{"compound": "(11-20)-oriented trigonal Hf3TiAs4 surface", "space_group": "#156", "system": "5.6-Å-thick slab", "method": "DFT-HSE06", "density of electronic states g(E) within roughly 0.2 eV on either side of the Fermi level [states/eV per atom]": 0.312}
{"compound": "Ta3W2Mo", "system": "(100)-oriented slab, ~8 Å thick, indexed on the ordered crystal's axes, outermost W replaced by Ru", "method": "DFT-HSE06", "density of electronic states g(E) within roughly 0.2 eV on either side of the Fermi level [states/eV per atom]": 0.681}
{"compound": "(10-10)-oriented trigonal ditantalum carbide surface", "space_group": "#162", "system": "17.1-Å-thick slab", "method": "DFT-HSE06", "density of electronic states g(E) within roughly 0.2 eV on either side of the Fermi level [states/eV per atom]": 0.358}
{"compound": "tetragonal LaIrRhSb2", "space_group": "#129", "method": "r2SCAN+SOC", "density of electronic states g(E) within roughly 0.2 eV on either side of the Fermi level [states/eV per atom]": 0.720}
{"compound": "trigonal TiNi2Si6", "space_group": "#164", "method": "HSEsol", "density of electronic states g(E) within roughly 0.2 eV on either side of the Fermi level [states/eV per atom]": 0.297}
{"compound": "V8Pt", "system": "(101)-oriented slab, t_film ≈ 11 Å, surface ∥ parent {310}_cubic, outermost V → Cr", "method": "DFT-r2SCAN", "remark": "doubtful", "density of electronic states g(E) within roughly 0.2 eV on either side of the Fermi level [states/eV per atom]": 0.882, "spin polarisation in the vicinity of the Fermi level [%]": -1.52, "maximum local spin moment [μ_B]": 3.449}
{"compound": "ScZrZn2", "system": "(010)-oriented slab, t_film ≈ 14 Å, surface ∥ parent {110}_cubic, outermost Sc → Lu", "method": "DFT-PBEsol", "density of electronic states g(E) within roughly 0.2 eV on either side of the Fermi level [states/eV per atom]": 0.837}
{"compound": "(010)-oriented orthorhombic Hf2ZrTiN2 surface", "space_group": "#38", "system": "11.2-Å-thick slab", "method": "DFT-r2SCAN", "density of electronic states g(E) within roughly 0.2 eV on either side of the Fermi level [states/eV per atom]": 0.720}
{"compound": "BaSr", "system": "(10-10)-oriented slab, roughly 11 angstroms thick", "method": "DFT-HSE06", "density of electronic states g(E) within roughly 0.2 eV on either side of the Fermi level [states/eV per atom]": 1.257}
{"compound": "(010)-oriented orthorhombic Mg4La2PtAg surface", "space_group": "#38", "system": "11.0-Å-thick slab", "method": "DFT-HSE06", "density of electronic states g(E) within roughly 0.2 eV on either side of the Fermi level [states/eV per atom]": 0.565}
{"compound": "(10-10)-oriented trigonal La3Bi2Se surface", "space_group": "#164", "system": "3.9-Å-thick slab", "method": "DFT-HSE06", "density of electronic states g(E) within roughly 0.2 eV on either side of the Fermi level [states/eV per atom]": 0.460}
{"compound": "(100)-oriented orthorhombic Sr2Pd2Ga surface", "space_group": "#71", "system": "8.6-Å-thick slab", "method": "rMGGAC", "density of electronic states g(E) within roughly 0.2 eV on either side of the Fermi level [states/eV per atom]": 0.656}
{"compound": "Ti2NiAs", "space_group": "P21/m", "method": "DFT-PBEsol", "density of electronic states g(E) within roughly 0.2 eV on either side of the Fermi level [states/eV per atom]": 0.834}
{"compound": "Ti3Ni3GeSi2", "system": "(10-10)-oriented slab, ~10 Å thick, indexed on the ordered crystal's axes, outermost Si replaced by V", "method": "DFT-HSE06", "density of electronic states g(E) within roughly 0.2 eV on either side of the Fermi level [states/eV per atom]": 0.322, "spin polarisation in the vicinity of the Fermi level [%]": 28.67, "maximum local spin moment [μ_B]": 2.264}
{"compound": "tetragonal Ba5AuAg4", "space_group": "#123", "method": "DFT-r2SCAN", "density of electronic states g(E) within roughly 0.2 eV on either side of the Fermi level [states/eV per atom]": 0.861}
{"compound": "Ta3Mo", "system": "(001)-oriented slab, thickness ≈ 11 Å, indexed as {332} in the underlying cubic cell", "method": "DFT-r2SCAN", "density of electronic states g(E) within roughly 0.2 eV on either side of the Fermi level [states/eV per atom]": 0.866}
{"compound": "TaW5", "space_group": "C2/m", "system": "(100) surface, 19.0 Å film", "method": "DFT (LDA)", "density of electronic states g(E) within roughly 0.2 eV on either side of the Fermi level [states/eV per atom]": 0.568}
{"compound": "(001)-oriented monoclinic Sc2W2C3 surface", "space_group": "#12", "system": "15.5-Å-thick slab", "method": "DFT-r2SCAN", "density of electronic states g(E) within roughly 0.2 eV on either side of the Fermi level [states/eV per atom]": 0.471}
{"compound": "monoclinic Ag3Al7", "space_group": "#12", "method": "DFT-HSE06", "density of electronic states g(E) within roughly 0.2 eV on either side of the Fermi level [states/eV per atom]": 0.266}
{"compound": "(110)-oriented cubic RhNiCuGa surface", "space_group": "#216", "system": "6.1-Å-thick slab", "method": "DFT-PBEsol", "density of electronic states g(E) within roughly 0.2 eV on either side of the Fermi level [states/eV per atom]": 0.956}
{"compound": "(100)-oriented tetragonal InSnBi surface", "space_group": "#107", "system": "5.4-Å-thick slab", "method": "DFT-PBEsol", "remark": "doubtful", "density of electronic states g(E) within roughly 0.2 eV on either side of the Fermi level [states/eV per atom]": 0.490}
{"compound": "tetragonal WRu2Ga", "space_group": "#123", "method": "optB88-vdW", "density of electronic states g(E) within roughly 0.2 eV on either side of the Fermi level [states/eV per atom]": 0.621, "average Fermi velocity [10⁵ m/s]": 4.751}
{"compound": "(101)-oriented tetragonal CaNi4Sn2 surface", "space_group": "#140", "system": "10.9-Å-thick slab", "method": "DFT-PBEsol", "density of electronic states g(E) within roughly 0.2 eV on either side of the Fermi level [states/eV per atom]": 0.697}
{"compound": "(110)-oriented tetragonal MgIr4 surface", "space_group": "#87", "system": "12.9-Å-thick slab", "method": "r2SCAN+rVV10", "density of electronic states g(E) within roughly 0.2 eV on either side of the Fermi level [states/eV per atom]": 0.757}